| crystal | symmetry | system | theory | remark | result |
|---|---|---|---|---|---|
| low quartz (SiO₂) | - | complex formed by a S dopant on an O site and a Zr dopant on a Si site, charge +1, spin 1/2, about C1 symmetry, nucleus: O with 1 Si at 1.61 Å and 1 Zr at 1.90 Å, 2.91 Å from the atom with the most spin | r2SCAN on HSE06 geometries | - | quadrupole coupling eQVzz/h of ¹⁷O -2.59 MHz; net spin on the atom (in its Voronoi cell) 0.019 electrons |
| sinoite (Si₂N₂O) | - | complex formed by an Al dopant on a Si site and a N-on-O antisite defect, charge 0, spin 1, about C1 symmetry, nucleus: O with 2 Si at 1.62 to 1.63 Å, 5.16 Å from the atom with the most spin | r2SCAN on HSE06 geometries | - | quadrupole coupling eQVzz/h of ¹⁷O -5.03 MHz; net spin on the atom (in its Voronoi cell) 0.003 electrons |
| anatase TiO2 | I41/amd | Cr on Ti's site, charge +1, spin 1/2, about Cs symmetry, nucleus: O with 1 Cr at 1.63 Å and 2 Ti at 2.24 to 2.35 Å, 1.63 Å from the atom with the most spin | r2SCAN on HSE06 geometries | - | quadrupole coupling eQVzz/h of ¹⁷O 1.92 MHz; net spin on the atom (in its Voronoi cell) -0.142 electrons |
| monoclinic HfO₂ | P2₁/c | complex formed by a N dopant on an O site and a Zr dopant on a Hf site, charge 0, spin 1/2, on the O site with 3 Hf at a mean 2.08 Å, about C1 symmetry, nucleus: O with 3 Hf at 2.05 to 2.13 Å, 2.79 Å from the atom with the most spin | r2SCAN on HSE06 geometries | this charge is never the stable one; the sign means little, as η is near 1 | quadrupole coupling eQVzz/h of ¹⁷O -0.45 MHz |